{"compound": "CrVWO6", "space_group": "P4_2nm", "system": "double counting: following, bands: r2scan, kelvin: 600, wavelength: 633", "method": "r2SCAN+DMFT at 600 K with no U on the anions, paramagnetic, at long wavelengths", "long-wave refractive index by DMFT": 2.86}
{"compound": "GeB2Te", "space_group": "I-42d", "method": "r2SCAN", "shear modulus [GPa]": 102, "Young's modulus [GPa]": 232}
{"compound": "CaCuO2", "space_group": "Cmcm", "method": "r2SCAN+U", "theoretical least direct gap [eV]": 1.96}
{"compound": "Hf3NiO", "space_group": "Cmcm", "system": "(010) surface, no spin", "method": "r2SCAN", "surface energy [J/m²]": 1.64}
{"compound": "ScHfIr2BiTe", "space_group": "I-4", "method": "r2SCAN", "net moment [μB per atom]": 0.00}
{"compound": "Co2NiGaGe2", "space_group": "Cmmm", "method": "PBEsol", "theoretical band gap [eV]": 0.00}
{"compound": "rhombohedral lanthanum aluminate", "space_group": "R-3c", "system": "temperature: 600", "method": "r2SCAN", "lattice thermal conductivity in its best direction at 600 K by the Boltzmann equation in r2SCAN [W/(m K)]": 6.09, "mean lattice thermal conductivity with one isotope of each element at 600 K by the Boltzmann equation in r2SCAN [W/(m K)]": 5.52, "share of the heat-carrying phonons' scattering that is by four-phonon collisions at 600 K by the Boltzmann equation in r2SCAN [%]": 16.0, "free path beyond which half of the heat is carried at 600 K by the Boltzmann equation in r2SCAN [nm]": 1.7, "lattice thermal conductivity along a at 600 K by the Boltzmann equation in r2SCAN [W/(m K)]": 5.23, "lattice thermal conductivity along b at 600 K by the Boltzmann equation in r2SCAN [W/(m K)]": 5.23}
{"compound": "beta-silicon nitride(12-30) surface", "method": "r2SCAN", "surface energy [J/m²]": 2.44, "measured": "Si3N4 (phase not stated): mean surface energy 1.8 J/m² (clean powder surface)"}